DFT results

When substitutional aluminum at the Hf site in the 180° polarization domain wall lying on (100) in Pca2_1 HfO2 (with the tetragonal pattern reversed and the polar layers in register, charge -1, defect at (0, 0, 0) of the non-polar parent's cell, one defect per 51 Å² of wall, wall moving with oxygen crossing the cation plane) is calculated with r2SCAN+rVV10 (remark: not checked against measurements; the wall slides freely from some places; uncorrected for its images' field, which can attract the wall), the highest overall climb for the wall to pass the defect (easier direction) is 0.394 eV and the highest overall climb for the wall to pass the defect (harder direction) is 0.540 eV.